Calculated properties

formula, case, method, remark, CBM depth below vacuum [eV]
PuCl3, sheet, r²SCAN, -, 5.49
bismuth oxide iodide, "sheet, +2.25% biaxial strain in its plane", PBEsol, -, 5.08
Ge3TeSeS4, sheet, LDA, doubtful, 5.68
SnInBiTe4, "sheet, +3% uniaxial strain along a shortest lattice vector", LDA, doubtful, 5.09